Simulation summary

When a substitutional Bi impurity at the Pt site (site 2 of 2) in PdPtS₂ (#25) (1 in 8) is calculated with MACE-MPA-0 (machine-learned potential), the substitutional energy is 0.87 eV.

We ran LAK on a substitutional In impurity at the Mg site (12-fold site) in La₂Mg₁₇ (#194) (1 in 34) (remark: doubtful: it includes the strain energy of another functional's geometry) and found that its substitutional energy is -0.58 eV.

We ran DFT (LDA) on a substitutional Hf impurity at the Ta site (8-fold site) in SeTa₂ (#129) (1 in 16) (remark: doubtful: it includes the strain energy of another functional's geometry) and found that its substitutional energy is -1.08 eV.

We ran PET-OMat-S+D3(BJ) (machine-learned potential) on B substituting for C in SiCO4 (P21) (1 in 4) and found that its substitutional energy is -2.57 eV.

When a substitutional B impurity at the C site (site 1 of 6) in C₆Si₅Sn (#156) (1 in 18) is calculated with SevenNet-l3i5 (machine-learned potential), the substitutional energy is 1.38 eV.

We ran PET-OMat-S (machine-learned potential) on a substitutional Co impurity at the Pd site in NiPdSi₂ (#31) (1 in 8) and found that its substitutional energy is -0.23 eV.

We ran DFT-PBE on a substitutional Cd impurity at the In site (site 3 of 6) in As₂In₃Sb (#6) (1 in 12) and found that its substitutional energy is 0.50 eV.

When a substitutional Sn impurity at the As site (3-fold site) in AsFeRe (#189) (1 in 9) is calculated with MACE-MPA-0 (machine-learned potential), the substitutional energy is 1.30 eV.

We ran DFT (LDA) on a substitutional As impurity at the Te site in rock salt strontium telluride (#225) (1 in 16) (remark: doubtful: it includes the strain energy of another functional's geometry) and found that its substitutional energy is 2.21 eV.

When a substitutional N impurity at the C site (site 4 of 5) in silicon carbide (#156) (1 in 20) is calculated with SevenNet-l3i5 (machine-learned potential), the substitutional energy is -0.89 eV.

When a substitutional B impurity at the N site (next to 4 Hf and 2 Ti) in HfNTi (#65) (1 in 8) is calculated with SevenNet-0 (machine-learned potential), the substitutional energy is 2.72 eV.

We ran DFT-PBEsol on Cu substituting for Ag in LiPd4AgAl2 (R-3m) (1 in 4) and found that its substitutional energy is -0.36 eV.

We ran PBE+D3(BJ) on a substitutional Sb impurity at the Te site (site 2 of 6) in HfSeTe₃Zr (#156) (1 in 18) and found that its substitutional energy is 1.31 eV.

When Bi substituting for Ge (site 4 of 4) in SnSi5Ge6 (Pmm2) (1 in 12) is calculated with PET-OMAD-S (machine-learned potential), the substitutional energy is 1.13 eV.

We ran DFT-PBE on a substitutional Co impurity at the In site in ordered Sc₀.₆In₀.₄N (#12) (1 in 6) and found that its substitutional energy is 0.87 eV.

When Cl substituting for F in Sc2H3F3 (R32) (1 in 12) is calculated with DFT-PBE, the substitutional energy is 2.75 eV.

When a substitutional O impurity at the N site in CHf₂N (#166) (1 in 7) is calculated with DFT-PBE, the substitutional energy is -1.51 eV.

When a substitutional N impurity at the C site (next to 3 Si and 1 Ta) in C₂SiTa (#186) (1 in 16) is calculated with MACE-MPA-0 (machine-learned potential), the substitutional energy is -1.42 eV.

When N substituting for O in RuO2 (P42/mnm) (1 in 16) is calculated with SevenNet-0 (machine-learned potential), the substitutional energy is 2.88 eV.

When In substituting for Si in beta-MoSi2 (P6222) (1 in 18) is calculated with DFT-r2SCAN, the substitutional energy is 1.95 eV.

When V substituting for Mo in TaNbMo2Al12 (Pmmm) (1 in 4) is calculated with PET-OMAD-S (machine-learned potential), the substitutional energy is -0.08 eV.

We ran DFT-PBEsol on a substitutional Cl impurity at the B site (site 1 of 2) in B₄MoNb (#47) (1 in 16) and found that its substitutional energy is 6.66 eV.

When a substitutional Mn impurity at the vanadium site in Ge₄TiV (#22) (1 in 6) is calculated with MACE-MPA-0 (machine-learned potential), the substitutional energy is 1.02 eV.

When a substitutional P impurity at the S site in manganese sulfide (#166) (1 in 14) is calculated with MACE-MPA-0 (machine-learned potential), the substitutional energy is 0.62 eV.